clean Al-adatom-reconstructed AlN(0001)-2×2, reaction Al(CH3)3(g) → Al(CH3)2* + CH3* (dissociative adsorption; Al(CH3)2 goes to the Al rest atom and CH3 to the Al adatom) at an adatom and the nearest rest atom (bare Al and bare Al), calculated in a cell of 1.00 square nanometers by r2SCAN+rVV10 → length of the new Al-Al bond in the product 2.99 Å, newly formed C–Al bond distance in the final state 1.97 Å